[r2SCAN+rVV10] GaN(10-10), with one F on each top Ga and one H on each top N, Cl atom (in Cl4Hf; bonded to Hf; accepting an H bond from N; one of 3 alike) of reacted HfCl4 (turned into Cl4FHf (with F from the slab, on F and Ga)), coverage 1.01 per nm² (remark: other products may be lower): interatomic distance between bonded Cl and Hf atoms = 2.41 Å, acceptor···H separation in the H bond accepted from N–H = 2.49 Å, z − z(top heavy atom of the adsorbate-free surface) = 1.7 Å